Computed values

Task: estimate the PET-OMat-S (machine-learned potential) result for ZrPdHg2 (space group P4/mmm).
Answer: bulk modulus K 103 GPa

Task: estimate the PET-OMat-S (machine-learned potential) result for GdCoIn5 (space group P4/mmm).
Answer: bulk modulus K 65 GPa

Task: estimate the PET-MAD-S 1.6 (machine-learned potential) result for MgAgAlTe3 (space group Cm).
Answer: bulk modulus K 42 GPa

Task: estimate the EAM (force field) result for Zr2Ta5 (space group I4/mmm).
Answer: bulk modulus K 163 GPa

Q: What does PBEsol give for HfZr2Ni4Ge2Si2 (space group Immm)?
A: The bulk modulus K is 178 GPa.

Task: estimate the rev-vdW-DF2 result for CaS2 (space group Pna2_1).
Answer: bulk modulus K 51 GPa

Task: estimate the PBEsol result for VRuCoNi (space group Pmmm).
Answer: bulk modulus K 265 GPa

Q: What does r2SCAN give for Mg3Y3AuSi2 (space group P-62m)?
A: The bulk modulus K is 79 GPa.

Task: estimate the MEAM (force field) result for Cr2Fe5Ni (space group I4/mmm).
Answer: bulk modulus K 182 GPa

Task: estimate the MACE-MPA-0 (machine-learned potential) result for MnPd5 (space group Amm2).
Answer: bulk modulus K 144 GPa

Task: estimate the EAM (force field) result for AgNi (space group P4/mmm).
Answer: bulk modulus K 127 GPa

Task: estimate the PET-OMat-S (machine-learned potential) result for Sc4SnSe3 (space group Cmmm) (at the lattice parameters of Sc4GeSe3).
Answer: bulk modulus K 91 GPa

Task: estimate the SevenNet-0 (machine-learned potential) result for HfSiC2 (space group R3m).
Answer: bulk modulus K 190 GPa

Task: estimate the MACE-MPA-0 (machine-learned potential) result for HfTa4MoSi4 (space group P4/m).
Answer: bulk modulus K 219 GPa

Q: What does MACE-MPA-0 (machine-learned potential) give for Cu2ScInS4 (space group P222_1)?
A: The bulk modulus K is 64 GPa.

Q: What does r²SCAN+D3(BJ) give for Ti2SnSe6 (space group P-31m) (at the lattice parameters of Hf2SnSe6)?
A: The bulk modulus K is 18 GPa.